Simulation summary

Cd7S2Se2Te3 (C2/m) by r²SCAN → average nearest-neighbor distance at the 6-coordinate Cd site 2.907 Å
Cd6SeTe3S2 (C2, No. 5) by GGA-PBEsol → average nearest-neighbor distance at the 6-coordinate Cd site 2.891 Å
Cd6S3SeTe2 (C2/m) by GGA-PBEsol → average nearest-neighbor distance at the 6-coordinate Cd site 2.828 Å
Cd6Se2Te3S (C2) by GGA-PBEsol → average nearest-neighbor distance at the 6-coordinate Cd site 2.906 Å
Ba3Pd3Zn3CdSi2 (Cm, No. 8) by GGA-PBEsol → average nearest-neighbor distance at the 6-coordinate Cd site 2.656 Å
Cd5Se4Te (C2/m, No. 12) by r²SCAN → average nearest-neighbor distance at the 6-coordinate Cd site 2.888 Å
Rb2CdThSe4 (P2/m, No. 10) by r²SCAN → average nearest-neighbor distance at the 6-coordinate Cd site 2.937 Å
CdSnS2 (C2/m) by r²SCAN → average nearest-neighbor distance at the 6-coordinate Cd site 2.778 Å
Mg2CdO3 (C2/c, No. 15) by r²SCAN → average nearest-neighbor distance at the 6-coordinate Cd site 2.291 Å
Cd5MgS6 (C2/m, No. 12) by r²SCAN → average nearest-neighbor distance at the 6-coordinate Cd site 2.721 Å
Cd2SeS (C2/m, No. 12) by r²SCAN → average nearest-neighbor distance at the 6-coordinate Cd site 2.788 Å
Cd6S5Se (C2/m, No. 12) by r²SCAN → average nearest-neighbor distance at the 6-coordinate Cd site 2.747 Å